DFT results

Calculations on Hf_La in CsLaS2 (space group R-3m, rhombohedral) (1 out of 7) with HSE06 yield a calculated largest energy gap near the Fermi level of 2.820 eV, a calculated energy gap between occupied and unoccupied states of 0.000 eV, a net spin magnetisation per cell of 1 μ_B and a largest atomic spin magnetic moment of 0.313 μ_B.

With LDA, we obtain for YNiAl (space group P-62m) a formation energy from the elements of -0.64 eV atom⁻¹.

Calculations on the (100) surface of MoGeSi (space group I4mm, tetragonal) (4.9 Å slab) with LDA (remark: doubtful: it includes the strain energy of another functional's geometry) yield a surface energy σ of 2.42 J/m2.

Calculations on a neutral Cu interstitial in CaZnF4 (space group C2/c) (24-atom cell, from the pure elements) with PET-OMat-S+D3(BJ) (machine-learned potential) yield a formation enthalpy of 4.30 eV.